{"compound": "La2O3 (lanthanum(III) oxide)", "space_group": "P6/mmm, hexagonal", "system": "under biaxial strain of -1% in the (0001) plane", "method": "WC", "calculated minimum direct band gap [eV]": 1.976, "experimental value": "La2O3 (C-form, Ia-3): optical gap = 5.6 eV (film, onset of strong absorption, UV absorption edge)"}